At the DFT (PBEsol) level, beryllium zinc lead telluride (BeZnPbTe3) in #9 shows a static dielectric constant ε_0 of 15.1.
According to DFT (PBEsol), beryllium copper aluminum sulfide (Be2CuAlS4) in #121 has a static dielectric constant ε_0 of 8.3.
According to DFT (PBEsol), zinc tin sulfide (ZnSnS3) in #148 (remark: doubtful) has a static dielectric constant ε_0 of 13.4.
At the DFT (PBEsol) level, scandium indium sulfide (Sc3InS6) in #146 shows a static dielectric constant ε_0 of 22.9.